Q: What does HSE06 give for Si on the Sb site in BiSbTe3 (space group P2/m) (an ordered alloy)?
A: The minimum Si–Te interatomic distance in charge state +1 is 2.55 Å, the off-centre displacement of the Si atom at charge +1 is 0.79 Å, the minimum Si–Te interatomic distance in charge state -1 is 2.76 Å and the off-centre displacement of the Si atom at charge -1 is 0.04 Å.